Computed values

At the PBE level, rhombohedral ordered LiIn0.75Ga0.25Se2 (R3m) (+1% biaxial strain parallel to (0001), zero out-of-plane strain) shows a mean nearest-neighbour distance of 2.505 Å, a min. Ga–1NN distance of 2.332 Å and a distance from gallium to the furthest atom in its first coordination sphere of 2.589 Å.

At the r2SCAN level, monoclinic AlTaO4 (C2/m) (+1.5% strain applied along the [010] axis) shows a calculated direct band gap of 4.780 eV.